{"compound": "Cu3 Sb1 Se4", "space_group": "P-43m, no. 215", "system": "I substitutional on Se, 1 out of 16", "method": "r2SCAN+SOC", "electronic density of states near the Fermi level (within about 0.4 eV) [states/eV per atom]": 0.413}
{"compound": "RbNaMg2P2", "space_group": "P4mm", "method": "PBEsol", "bulk modulus B0 [GPa]": 25}
{"compound": "D022 TiAl3", "space_group": "I4/mmm", "system": "Ag substituting for Ti, 1 in 16", "method": "optB88-vdW", "electronic density of states near the Fermi level (within about 0.4 eV) [states/eV per atom]": 0.449}
{"compound": "Hf2Ti3Al2C3", "space_group": "R-3m", "system": "Ta substituting for Ti (3-fold site), 1 in 12", "method": "SG4", "electronic density of states near the Fermi level (within about 0.4 eV) [states/eV per atom]": 0.327}
{"compound": "Co1 La1 N3 (010) surface", "space_group": "C2/m, no. 12", "system": "4.0 Å thick layer", "method": "PBEsol+DMFT", "maximum long-time d-shell magnetic moment in the paramagnetic phase [μB]": 0.254, "maximum short-time (τ = 0) d-shell moment [μB]": 1.422}
{"compound": "Cs1 F3 Sn1", "space_group": "Pnma, no. 62", "method": "PET-MAD-S 1.6 (machine-learned potential)", "lowest zone-centre optic mode frequency (negative when imaginary) [cm^-1]": 16.50}
{"compound": "Ba2SiSe4", "space_group": "Ama2", "method": "LDA", "calculated largest energy gap near the Fermi level [eV]": 2.451, "calculated E_LUMO − E_HOMO [eV]": 2.451}
{"compound": "Cu2Al3", "space_group": "P-3m1", "system": "Ge substituting for Cu, 1 in 12", "method": "HSE06", "remark": "doubtful", "substitution energy [eV]": 1.78}